First-principles data

| compound | symmetry | case | theory | remark | result |
|---|---|---|---|---|---|
| alpha-Al<sub>2</sub>O<sub>3</sub> | - | Al-site C, spin state with total moment 1 μB for defect charge 0 and 0 μB for defect charge -1 | HSE06 | it has rearranged away from the named sites | offset ΔQ of the potential energy curve minima for charge states 0 and -1 2.53 amu^½ Å; largest atom displacement on changing charge state, 0/-1 0.34 angstrom |
| wurtzite GaN | - | Ga-site Ge next to Ga-site Fe, spin state with total moment 5 μB for defect charge +1 and 4 μB for defect charge 0 | HISS | - | offset ΔQ of the potential energy curve minima for charge states +1 and 0 0.95 amu^½ Å; largest atom displacement on changing charge state, +1/0 0.09 angstrom |
| rutile GeO2 | P42/mnm | Zn on Ge's site, net spin 3 μB at charge +1 and 2 μB at charge 0 | HISS | - | offset ΔQ of the potential energy curve minima for charge states +1 and 0 1.12 amu^½ Å; largest atom displacement on changing charge state, +1/0 0.06 angstrom |
| beta-Ga<sub>2</sub>O<sub>3</sub> | No. 12 | H at an interstitial site next to O-site C, O site surrounded by 3 Ga atoms averaging 1.91 Å away, m<sub>tot</sub>(q = +1) = 0 μB, m<sub>tot</sub>(q = 0) = 1 μB, q = +1 not in its ground-state configuration | DD-r²SCAN | one charge is never the lowest (negative U) | offset ΔQ of the potential energy curve minima for charge states +1 and 0 6.56 amu^½ Å; largest atom displacement on changing charge state, +1/0 0.85 angstrom |
| anatase TiO<sub>2</sub> | - | Ti-site Sc, spin state with total moment 0 μB for defect charge +1 and 1 μB for defect charge 0 | HSE06 | the same atoms are lower as another defect; the spin is unsure; may be a broken-symmetry spin state | offset ΔQ of the potential energy curve minima for charge states +1 and 0 2.51 amu^½ Å; largest atom displacement on changing charge state, +1/0 0.21 angstrom |
| BN | F-43m | vacancy of B, net spin 2 μB at charge -1 and 1 μB at charge -2 | DD-r²SCAN | - | offset ΔQ of the potential energy curve minima for charge states -1 and -2 0.83 amu^½ Å; largest atom displacement on changing charge state, -1/-2 0.07 angstrom |
| wurtzite BeO | No. 186 | O-site F, spin state with total moment 0 μB for defect charge -1 and 1 μB for defect charge -2 | r2SCAN | one charge is never the lowest (negative U); one charge would lose its carrier to a band | offset ΔQ of the potential energy curve minima for charge states -1 and -2 1.89 amu^½ Å; largest atom displacement on changing charge state, -1/-2 0.38 angstrom |
| interstitial H near the interface of amorphous Al2O3 on β-Ga2O3(-201) | - | 4.2 Å into the amorphous Al2O3 from interface 2, bonded to 1 O at charge +1, bonded to 2 Al at charge -1 | HSE06 | one site in one model; one charge is only metastable; its depth differs with its charge; this method missed its lab check; includes rebonding | total mass-weighted displacement, +1/-1 7.0 amu^½ Å |